First-principles data

1. cubic Al2La (Fd-3m, No. 227), aluminum vacancy: PBEsol + dilute-defect thermodynamics with r2SCAN vibrations (remark: the same calculation in r2SCAN missed its lab check on diffusion in compounds) lg cd at thermal equilibrium, 400 °C, stoichiometric material, cd per lattice site -10.7, log10 of the equilibrium defect concentration per lattice site at 400 °C with 0.2 at.% excess Al -13.6, log10 of the equilibrium defect concentration per lattice site at 400 °C with 0.2 at.% excess La -7.3
2. clean Ru(0001) single-crystal surface, ordered monolayer of the alkyne C14H26 (R-C≡CH → RCC* + ½ H2, R = dodecyl), areal density 3.97 nm⁻², 1-molecule supercell: rev-vdW-DF2 (remark: this kind of calculation missed its lab check) monolayer thickness (top atom of the uncoated surface to top atom of the molecules, excluding H) 12.4 Å
3. Pca2₁ HfO2 with 18.8% Ce on the cation sites, zero stress, single Hf26Ce6O64 SQS, single domain, axis 1 ∥ long axis, axis 3 ∥ P (fluorite reference): DFT (r2SCAN) (remark: not checked against measurements) stiffness tensor element c11 337 GPa, stiffness tensor element c22 392 GPa, stiffness tensor element c33 385 GPa, stiffness tensor element c23 140 GPa, stiffness tensor element c13 113 GPa, stiffness tensor element c12 142 GPa
4. bare W(110), surface W atom (bonded to 10 W, and to Mo of the adsorbate; level with the adsorbate-free surface's top heavy atom; one of 2 alike) beside reacted MoCl5 (split into Cl2Mo (on W) and 3 × Cl (on W)), coverage 0.88 per nm²: r2SCAN+rVV10 (remark: other products may be lower) W-W bond length (min) 2.69 Å, longest W-W bond distance 3.17 Å, interatomic distance of the W-Mo bond (substrate to adsorbate) 2.50 Å